First-principles data

## B2H6 on clean Si0.5Ge0.5(100), p(2×2) reconstruction with asymmetric (buckled) dimers, adsorbed without dissociation, 0.82/nm²
HSE06-D3//r²SCAN+rVV10 results
remark: the same calculation in r2SCAN+rVV10 missed its lab check; one random arrangement of the alloy
adsorbate binding energy E_b (more negative = stronger binding): -0.47 eV

## clean molybdenum (110) surface, bis(ethylcyclopentadienyl)ruthenium adsorbed on a full inhibitor layer of ethanol (bound by EtOH → C2H5O* + ½ H2; 5.9 per nm²), less one molecule per cell,, surface cell area 1.54 nm²
r²SCAN+rVV10 results
remark: not checked against measurements; the reference layer relaxed to a lower form
molecular adsorption energy (negative if bound): -0.73 eV

## unsaturated Si bond (backing atoms Ge, Ge, Si) in the vicinity of the boundary between HfO2/SiO2 and Si0.75Ge0.25(001) constrained to the Si in-plane lattice parameter, 0.6 Å into the Si0.75Ge0.25 from interface 4, the lower (001) face of Si0.75Ge0.25 against SiO2, total charge 0, reaction: Si• + HF → Si-F + H
r²SCAN+rVV10 results
remark: one path at one site in one model; a route with other bond changes is lower; the released atom ends up bonded, not free; not checked against measurements
forward reaction barrier: 1.56 eV
reverse energy barrier: 1.66 eV

## InGaZnO4 (amorphous), O atom (bonded to 3 In and 1 Ga; 2.90 Å from the defect) at an O vacancy holding one H (charge -1; as H on metal; the missing O was bonded to 1 In, 2 Ga and 1 Zn; nearest metals Ga at 1.8 Å, Ga at 2.1 Å, In at 2.3 Å, Zn at 2.4 Å and In at 3.7 Å)
DFT-r2SCAN results
remark: not checked against measurements; a learned potential made the glass; metals trap two of the electrons, and in HSE06 such forms are almost never as stable as charge +1; without the cell's charged background, about 0.2 eV higher per unit of positive charge; with the core hole its sign may differ
initial-state O 1s core-level shift (CLS) from the mean O binding energy in the defect-free film: 0.04 eV
initial-state O 1s core-level shift (CLS) from the same atom's binding energy in the pristine structure: -0.29 eV

## α-quartz SiO2, Sn dopant on a Si site next to a C dopant on a Si site, charge 0, atom: C with 4 O at 1.39 to 1.40 Å, part of the defect
HSE06 ΔSCF on r²SCAN geometries results
remark: such values missed their lab check
C 1s core-level binding energy shift relative to substitutional C on the Si site in charge state 0: -0.39 eV

## polar o-phase (Pca21) HfO2 (101) film with 8 layers of metal ions and vacuum on both sides, c as the polar axis, uptake of 3 HF per surface in a 36 Å² cell
r²SCAN+rVV10 results
remark: not checked against measurements; it may have no barrier to the lower form; only metastable
ratio of mid-film to bulk polar displacement along the bulk polar direction: 55 %
mid-film cation–anion polar displacement (in-plane magnitude): 0.168 angstrom
cation off-centring towards the positive face, measured relative to the anions at the film centre: 0.056 angstrom

## otherwise H-passivated Si(110) surface, reaction InCl3(g) → InCl2* + Cl* (dissociative adsorption) at two bonded surface atoms (bare Si and bare Si), 1.25 nm² supercell
HSE06-D3(BJ)//r²SCAN+rVV10 with a CCSD(T) cluster correction results
remark: not checked against measurements
reaction energy relative to the separated reactants: -3.17 eV

## pair of bare Mo(110) and, as its reference, amorphous Ta2O5 with 4.7 OH/nm², initial uptake of MoO2Cl2 after the inhibitor butylphosphonic acid (100 Pa; a layer with a one-molecule gap in each cell wherever it stays), under 10 Pa of precursor
transition-state theory on optB88-vdW//r²SCAN+rVV10 (no better than guessing on published processes) results
remark: r2SCAN+rVV10 missed its lab check on sticking probabilities; first steps on ideal surfaces, not a film's selectivity; one patch of a glass that a learned potential made; the slab has a lower form; this approach missed its lab check on selectivity
base-10 logarithm of the uptake rate on Mo(110) relative to Ta2O5 at 250 °C: -0.4

## YMgZn (P-62m), r2SCAN structure
r²SCAN + Boltzmann transport with a constant relaxation time results
remark: this method missed its lab check on Hall coefficients for a constant mean free path; so anisotropic that a polycrystal's value can lie far from the mean
ordinary low-field Hall coefficient R_H for B ∥ a at 295 K (negative for electrons): 1.87 ×10⁻¹⁰ m³/C
weak-field ordinary Hall constant at 295 K for a c-axis field (positive if hole-like): 16.6 ×10⁻¹⁰ m³/C
direction-averaged ordinary low-field Hall coefficient R_H at 295 K (negative for electrons): 6.79 ×10⁻¹⁰ m³/C

## adsorbate-free Ru(0001), Cl atom (bonded to 3 Ru of the surface; one of 2 alike) of reacted GaCl3 (split into ClGa (on Ru) and 2 × Cl (on Ru)), adsorbed at an areal density of 0.99/nm²
r²SCAN+rVV10 results
remark: other products may be lower
bond length between adsorbate Cl and surface Ru: 2.47 angstrom
height above the topmost non-hydrogen atom of the adsorbate-free surface: 1.9 angstrom

## the reaction CH3CH(CH3)NCH(O)CHNCH(CH3)CH3* → CH3CH(CH3)NCHCHO* + CH3CH(CH3)N* on Ni(111)
harmonic transition-state theory on optB88-vdW//rev-vdW-DF2 results
remark: the same calculation in rev-vdW-DF2 missed its lab check on barriers
log10 of the forward rate coefficient in s⁻¹ at 200 °C: 7.5
log10 of the forward rate coefficient in s⁻¹ at 300 °C: 8.6
log10 of the forward rate coefficient in s⁻¹ at 400 °C: 9.3
common logarithm of the rate constant of the back reaction in s⁻¹ per site, at 300 °C and unit coverages: -2.4

## non-crystalline In–Ga–Zn oxide with [In]:[Ga]:[Zn] = 1:3:2, In atom (bonded to 6 O; 3.24 Å from the defect) at interstitial H (charge +1; as a hydroxyl; nearest metals Ga at 2.4 Å, Ga at 2.5 Å, Ga at 2.5 Å, Ga at 2.7 Å and In at 3.2 Å)
HSE06 on r²SCAN geometries results
remark: such values missed their lab check, which had only other elements; a learned potential made the glass
C_Q (e²qQ/h) of ¹¹⁵In: -315 MHz

## bond scission of adsorbed CC(O)O that gives CCO* and O* on copper (111)
r²SCAN+rVV10//rev-vdW-DF2 results
remark: not checked against measurements
energy change of the surface reaction, each species adsorbed on its own: -1.08 eV

## non-crystalline In–Ga–Zn oxide with [In]:[Ga]:[Zn] = 5:1:3, Zn atom (bonded to 4 O; 2.74 Å from the defect) at an O vacancy (charge 0; the missing O was bonded to 2 In and 2 Zn; nearest metals Zn at 1.7 Å, Zn at 1.8 Å, In at 2.4 Å, In at 2.7 Å and Zn at 2.7 Å)
HSE06 on r²SCAN geometries results
remark: such values missed their lab check; a learned potential made the glass
C_Q(⁶⁷Zn): 24.8 MHz

## gas-phase reaction TaMeF4 → TaMeF3 + F
r²SCAN-D4//PBE0-D3(BJ) results
bond dissociation enthalpy at 298 K: 597.4 kJ mol⁻¹

## bare W(110), ordered monolayer of the phosphonic acid C18H39O3P (R-PO(OH)2 → RPO3* + H2, R = octadecyl), 3.54 molecules per nm², 1 per cell
optB88-vdW on rev-vdW-DF2 geometries results
remark: not checked against measurements
average reaction energy per adsorbate (uncoated surface and gas as reference, negative = favourable): -5.52 eV

## the product complex of the gas-phase abstraction NbBr5 + CH3 → NbBr4 + CH3Br, doublet
ωB97X-D3(BJ) results
Nb–Br distance (bond broken in the reaction): 2.79 angstrom
Nb–Br Mayer BO (bond cleaved in the reaction): 0.42
C–Br distance (bond formed in the reaction): 1.93 angstrom
Mayer bond index of the C-Br bond that the reaction creates: 0.97

## rutile-structured TiO2 with 2 yttrium substituted for titanium and 1 missing oxygen atom per 8 formula units, lowest-energy config. found, (110) film strained to match MoO2, s.g. C2, ideal rutile axes a ≤ b
DFT-PBEsol results
remark: the same calculation in PBEsol on the r2SCAN+rVV10 structure missed its lab check; the rutile cell is partly reconstructed; functionals give different space groups; for one orientation of the dopants
ε_∞,aa: 5.12
optical dielectric constant along the b axis: 5.12
ε_∞ (E ∥ c): 5.61

## 4H-SiC (P63mc), C on Si's site next to interstitial H, on the hexagonal site of Si, net spin 0 μB at charge +1 and 1 μB at charge 0, in a metastable form at charge +1
HISS results
remark: this method missed its lab check
charge-state transition level (0/+) referenced to the VBM: 1.63 eV
donor ionization energy (0/+): 2.05 eV

## an adlayer of Cp on Ni/Si-terminated NiSi(010) (axes b < a < c), 1.16 nm² cell
rev-vdW-DF2 results
remark: a forced packing, past saturation
work function at a coverage of 4.3 per nm²: 3.81 eV
average Bader charge per adsorbate at a coverage of 4.3 nm⁻²: -0.96 e

## splitting of chemisorbed CH3CH2CH3 into adsorbed CH3CH2CH2 and a hydrogen adatom on Si-terminated TaSi2(10-12)
harmonic transition-state theory on rev-vdW-DF2 results
remark: this method missed its lab check on barriers
log10 of the forward rate coefficient in s⁻¹ at 200 °C: -0.6
log10 of the forward rate coefficient in s⁻¹ at 300 °C: 1.5
log10 of the forward rate coefficient in s⁻¹ at 400 °C: 3.0
common logarithm of the rate constant of the back reaction in s⁻¹ per site, at 300 °C and unit coverages: 0.7
reactive sticking coefficient at 300 °C (log10): -10.8

## gaseous CaI, name: calcium monoiodide
ωB97M-V//ωB97X-D3(BJ) results
remark: not checked against measurements
first vertical ionization energy: 5.88 eV
adiabatic ionization potential: 5.90 eV
EA (adiabatic): 1.38 eV

## ScAl(110) substrate with the CsCl-type structure and a thin melt-quenched Al2O3 coating, surface cell of 128 Å², layer of 51 atoms/nm², ensemble average over 2 samples
LAK + Boltzmann transport results
remark: the same calculation in r2SCAN missed its lab check on pure metals; a learned potential made the layer; the bare face reconstructs in this cell
diffuse scattering fraction 1 - p (0 for specular scattering): 0.405
direction-averaged (ρ − ρ_bulk)·d per surface of a thick film: 15.56 μΩ cm nm
surface-scattering contribution to the resistivity–thickness product per surface, thick-film limit, current along [001]: 15.56 μΩ cm nm
surface-scattering contribution to the resistivity–thickness product per surface, thick-film limit, current along [1-10]: 15.57 μΩ cm nm

## Al2Cu (I4/mcm), Rh dopant on an Al site
optB86b-vdW on r²SCAN geometries results
remark: not checked against measurements
solution energy of Rh relative to bulk Rh and bulk Al: -0.47 eV

## CH3NHCHCH2(a) → CH3NHCCH2(a) + H(a) on CoSi(100)-Co/Si
rev-vdW-DF2 results
remark: not checked against measurements
energy change of the surface reaction, each species adsorbed on its own: 0.48 eV

## a Ga dangling bond (backed by two As and one O) with Si in place of the Ga near the interface of Al2O3 on cation-terminated In0.5Ga0.5As(001), 0.4 Å into the In0.5Ga0.5As from interface 1, the upper cation-terminated (001) face of In0.5Ga0.5As against Al2O3
DFT-HSE06 results
remark: one site in one model
net spin moment of the cell at charge 0: 0.00 Bohr magnetons
d_min of the Si atom (bond to O, q = 0): 1.699 angstrom
q_IAO(Si), charge state 0: 0.54 e

## an adlayer of CH3CH(CH3)O on Si-terminated C49-TiSi2(021) (axes a < c < b), 1.36 nm² cell
r²SCAN+rVV10//rev-vdW-DF2 results
remark: not checked against measurements; a forced packing, past saturation; lies above a mixture of thinner and denser layers in rev-vdW-DF2
adlayer formation energy per adsorbate at 6.6 nm⁻², from CH4(g), H2O(g) and H2(g): 1.84 eV

## hydroxylated α-Al2O3(0001) with 15.3 bridging OH/nm², reaction O-H* + O-Zr(C5H5)(NMe2)2* → (O)2Zr(C5H5)(NMe2)* + HNMe2 (later ligand exchange; following O-H* + ZrCp(NMe2)3 → O-Zr(C5H5)(NMe2)2* + HNMe2; the grafted Zr is bonded to one O and two OH of the surface), 1.37 nm² supercell
r²SCAN+rVV10 results
remark: not checked against measurements
ΔE_rxn (separated products): 0.27 eV
reaction energy to the separated products at the best site found: 0.01 eV
ΔE_r to the adsorbed product state, prior to desorption: -0.31 eV
desorption energy E_des (gaseous product): 0.57 eV

## AlN(0001), with NH2 on three in four of the top Al atoms and NH3 on the rest, reaction N-H* + Hf(MeCp)2Me2 → N-Hf(MeCp)2Me* + CH4 (with that N pulled off the surface in the product's settled form, so that the unit has no bond to the surface; Hf(MeCp)2Me2 = dimethylbis(methylcyclopentadienyl)hafnium), 1.00 nm² cell, gas at 10 Pa
transition-state theory on r²SCAN+rVV10 results
remark: this method missed its lab check on sticking probabilities; the polar slab has an unscreened field; the saddle covers only part of the step
Arrhenius activation energy of the reaction from the adsorbed state at 250 °C: 2.08 eV
lg(A/s⁻¹) for the forward reaction of the adsorbed reactant, T = 250 °C: 11.5
log10 of the rate constant from the adsorbed state in s⁻¹ at 250 °C: -8.5
lg of the reactive collision probability at the surface at 250 °C: -19.9

## dissociative electron capture by gaseous CHBrI to give CHI + Br⁻
r²SCAN-D4//ωB97X-D3(BJ) results
remark: not checked against measurements; a ground state's spin is unsure
thermodynamic threshold energy at 0 K: 0.03 eV

## anatase TiO2 with 2 Bi for Ti and 1 O vacancy in 8 formula units, lowest arrangement found, stress-free, space group P-1
r²SCAN+rVV10 results
remark: not checked against measurements; the anatase cell is probably only metastable
average Bi bond length: 2.232 angstrom
Bi-site ECoN: 4.7
average Ti bond length: 1.924 angstrom
Ti-site ECoN: 5.4

## gas-phase reaction Rh(thd)(CO)2 + H2 → RhH(CO)2 + Hthd, thd: 2,2,6,6-tetramethyl-3,5-heptanedionato
PBE0-D3(BJ)//ωB97M-V results
remark: not checked against measurements; the saddle lies below the separated products; oxidative addition wasn't searched
ΔH‡ (298 K), one step, relative to separated reactants: 110.3 kJ mol⁻¹